Calculations on a Ga atom (bonded to 4 O and 1 H; to 5 O without the defect; 1.89 Å from the defect) at an O vacancy with one H 3.2 Å away (charge -1; as H on metal; the missing O was bonded to 3 Ga; the metals nearest to the vacant site are Ga at 1.6 Å, In at 1.8 Å, Ga at 2.1 Å, Ga at 3.1 Å and Ga at 3.4 Å) in non-crystalline In-Ga oxide of metal composition In:Ga = 1:5 with r²SCAN (remark: not checked against measurements; a learned potential made the glass; metals trap two of the electrons, and in HSE06 such forms are almost never as stable as charge +1; without the cell's charged background, about 0.2 eV higher per unit of positive charge; with the core hole its sign may differ) yield an initial-state Ga 1s binding energy relative to the average for gallium in the defect-free film of 0.47 eV and a change in the atom's initial-state Ga 1s binding energy on introducing the defect of 0.37 eV.